DD-PBE0 on r²SCAN geometries gives an extra Ir atom in amorphous Ta3N5 (charge +2, Fermi level at mid-gap, mean over cells' lowest sites) (remark: not checked against measurements; a learned potential made the glass; charge or spin leaves the guest in some cells) an E_sol (ref. free Ir atom) of -6.78 eV.
DFT (r2SCAN) predicts that SrTiO3 in the cubic Pm-3m structure with 12.5% of the Sr atoms replaced by La (2.1×10²¹ cm⁻³) (periodic neutral impurities, r2SCAN lattice of the undoped host, spin-orbit coupling neglected) (remark: not checked against measurements; forms that distort the whole host were lower) has a penetration of the Fermi level into the conduction band of the impurity-free host with as many electrons in a uniform positive background of 0.227 eV.
r²SCAN+rVV10 gives the etch step (*Ge)2(*GeH)Ge(SH) + H2O(g) + H2O(g) → (*Ge)(*GeH)Ge(OH)(SH) + *GeH + H2O(g) (H2O breaking the Ge-Ge back bond, with a second H2O as the proton's relay) on one-SH-one-H-per-dimer Ge(100)-(2×1) with all SH on the same side of the row (at the site Ge, initially S at 2.26 Å and Ge at 2.45, 2.46, 2.50 Å, surface cell of 1.28 nm²) a ZPE correction to the activation energy from the adsorbed state of -0.15 eV, a change in zero-point energy from the separated reactants to the transition state of 0.03 eV, a ΔZPE for co-adsorbing both reactant molecules prior to reaction of 0.18 eV and a difference in zero-point vibrational energy between the separated products and the separated reactants of -0.01 eV.
RPBE//rev-vdW-DF2 gives CH3O on Rh(211) with 1.7 preadsorbed MeCp ligands per nm² (surface cell area 1.78 nm²) (remark: the same calculation in rev-vdW-DF2 missed its lab check on clean surfaces; the layer has a lower arrangement that the search missed; the clean surface's cell may differ in width) a shift in adsorption energy vs. the clean surface (positive if weaker) of 0.13 eV.
RPBE on rescaled r²SCAN geometries predicts that Cl at a vacancy trap on the Zr sublattice of ZrSi2 (space group Cmcm) (Cl with 3 Zr and 7 Si neighbors, host Si shifted to off-lattice positions) (remark: not checked against measurements) has an interstitial Cl–vacancy binding energy without zero-point correction (positive = attractive) of 2.21 eV and a zero-point-corrected vacancy binding energy E_bind of interstitial Cl (ZPE from r2SCAN, positive when binding is favorable) of 2.21 eV.
HSE06 ΔSCF on r²SCAN geometries gives an O atom (neighbours Ga at 1.91 Å (which has 4 O), Ga at 1.98 Å (4 O), In at 2.19 Å (5 O), In at 2.26 Å (6 O); 2.0 Å from the defect) at an O vacancy (charge +2; the missing O was bonded to 1 In and 2 Ga; nearest metals Ga at 1.8 Å, In at 2.4 Å, Ga at 2.7 Å, Ga at 3.2 Å and In at 3.6 Å) in In-Ga-Zn oxide (amorphous, 1:1:2 metal atomic ratio) (remark: not checked against measurements; a learned potential made the glass; without the cell's charged background, about 0.2 eV higher per unit of positive charge) an O 1s core-level shift (CLS) from the mean O binding energy in the pristine film of 1.04 eV.
r²SCAN+rVV10 predicts that the ligand transfer F* + SiCl2(CH3)2 → Cl* + SiFCl(CH3)2, which hands Cl to a top Li atom (originally bonded to 5 F) on LiF (100) (1.18 nm² surface cell) (remark: the product has a lower form) has a d(Cl–Li) of the new bond in the product of 2.32 angstrom.
B3LYP-D4/C-PCM predicts that the intermediate in the aqueous cleavage of the Si-N bond of Si(OH)3-NH2 (a cluster model of silicon nitride) by H3PO4 (6 further explicit waters, etchant at 1 mol/L, associative path; at this point: adduct) has a Si(central)–N(leaving) bond length of 1.967 angstrom.
RPBE + harmonic transition-state theory on rescaled r²SCAN geometries and vibrations gives interstitial phosphorus (P(i)) diffusion in ZrN (space group Fm-3m) (at the energy minimum P displaces one N atom and sits on its lattice site) (remark: not checked against measurements; the small cell strains the saddle, raising its energy; most of the impurity would be trapped at vacancies, so a measured diffusivity would be lower) a log10 diffusivity (m²/s, T = 100 °C) of -42.6, a log10 diffusivity (m²/s, T = 400 °C) of -26.5, a log10 diffusivity (m²/s, T = 800 °C) of -19.0, an effective activation energy of diffusivity, −kB d(ln D)/d(1/T), at 400 °C of 2.68 eV and a log₁₀ of the diffusivity prefactor in m²/s at 400 °C of -6.4.
harmonic transition-state theory on rev-vdW-DF2 predicts that the conversion of surface-bound CH3OH to surface-bound CH3O and one H adatom on Mo(110) with acac preadsorbed at an areal density of 2.3 nm⁻² (1.75 nm² cell, acac: acetylacetonate) (remark: this method missed its lab check on clean surfaces' barriers; the layer has a lower arrangement that the search missed; the barrier may be too high, as the path starts above the reactants' lowest state; any barrier to entering the layer is left out) has a common logarithm of the reaction probability per surface collision from the gas phase at 300 °C, layer blocking not included of -0.4.
HSE06 on r²SCAN geometries gives interstitial H at the Ga core of the Frank partial of vacancy type in GaAs (space group F-43m) (Burgers vector 1/3⟨111⟩, line along ⟨110⟩, fault plane (111), lowest core structure found, one defect per 16.0 Å of line) (remark: the same calculation in r2SCAN missed its lab check in Si; includes the potential of a charged line, which depends on the cell) a defect–dislocation binding energy at EF = EV + 0.1 eV, positive for attraction of 1.32 eV and a defect–dislocation binding energy at EF = EV + 1.22 eV, positive for attraction of 1.58 eV.
LAK ΔSCF on r²SCAN geometries gives a Zr atom (bonded to 5 O at 2.06 to 2.33 Å and 2 N at 2.09 to 2.73 Å; bonded to the added N; 2.7 Å into the amorphous ZrO2 from the electrode's outer plane) at N on O's site (2.0 Å into the amorphous ZrO2 from the electrode's outer plane) in a stack of TiN(001)/a-ZrO2/TiN(001) MIM structure with 5.2 added oxygen atoms per nm² (remark: atoms' shifts narrowly missed their lab check; one small model of the interface; without the defect, a final state screened by an electron from the metal, up to 1 eV under the poorly screened one) a ΔBE (Zr 3d, same atom, with defect minus without) of -0.42 eV.
r²SCAN with half a core hole gives an O atom (neighbours Ga at 1.80 Å (which has 4 O), Zn at 2.02 Å (4 O), Zn at 2.02 Å (5 O)) in amorphous Ga-Zn oxide (Ga:Zn = 1:2) (defect-free, quenched sample 2, 1 eV broadening, energy scale calibrated to ZnO's measured peak) (remark: not checked against measurements; a learned potential made the glass) an O K-edge absorption cross section at the 1st of 3 peaks of 1.26 Mb, an absolute height of the 2nd of 3 peaks in the oxygen K-edge absorption spectrum of 1.29 Mb and a maximum cross-section of the 3rd of 3 peaks in the O K-edge absorption spectrum of 0.53 Mb.
DFT (r2SCAN) gives t-ZrO2:Sr (P42/nmc) with 6.25% Sr on the cation sublattice and 3.12% charge-compensating V_O on the O sublattice (polar-phase (111) in-plane lattice, ε∥ = -2%, this phase in its lowest-energy epitaxial orientation, single quasirandom Zr30Sr2O62 supercell) (remark: not checked against measurements; the tetragonal cell has distorted in this method) a computed band gap (counting any defect levels) of 4.3 eV.
r²SCAN+rVV10 gives Ca/Mo co-doped tetragonal ZrO2 (P42/nmc) with 6.25% Ca and 6.25% Mo on the cation sites (cell and ions relaxed to zero stress, single Zr28Ca2Mo2O64 SQS cell) a mass density ρ of 5.886 g cm⁻³ and an effective IR-active phonon frequency of 241 cm^-1.
PBE0-D3(BJ)/SMD//B3LYP-D4 predicts that the aqueous cleavage of the Ga-O bond of Ga(OH)2(H2O)-OIn(OH)2(H2O) (a cluster model of an oxide of In, Ga, Zn or Sn, such as IGZO or ITO) by F⁻ (3 additional explicit H₂O, etchant at 1 mol L⁻¹, path starting with binding of the new group at the metal center) (remark: this method missed its lab check; the metal has fewer neighbors than in many solids, so may react far more easily than its film; the metal may hold too few waters; ωB97M-V's barriers on metals are below measured ones; forms with a further bridge, which can be much lower, were left out) has a ΔG‡(25 °C, largest rise from reactants or any earlier minimum) of 29.4 kJ mol⁻¹ and a log10 of the Eyring rate constant per bond (s⁻¹) at 25 °C and 1 M etchant of 7.6.